According to optB86b-vdW, a bilayer of GaSe-type Ga2SSe (Se-Ga-Ga-S from the bottom) on PtSe2 midway between AbC AbbA and AbC BccB stacking (stacking notation starts at the bottom, capitals mark anions, common in-plane lattice imposed on the layers) (remark: not checked against measurements; sensitive to the choice of valence shells) has an energy relative to AbC AbbA stacking of 17.25 meV per unit cell and an interlayer spacing between the facing atomic planes of 3.231 Å.